When a Hf_Al-Mg_Al pair in alpha-aluminum(III) oxide (space group R-3c) (charge +1, spin 1/2, about C1 symmetry, nucleus: Al with 6 O at 1.81 to 2.00 Å, 1.84 Å from the atom with the most spin) is calculated with DFT-HSE06 (remark: the isotropic part lacks core polarization), the principal ²⁷Al hyperfine coupling of smallest magnitude is -26.2 MHz, the intermediate-magnitude principal value of the ²⁷Al hyperfine tensor is -28.7 MHz and the aluminum-27 A-tensor principal value with the largest magnitude is -29.1 MHz.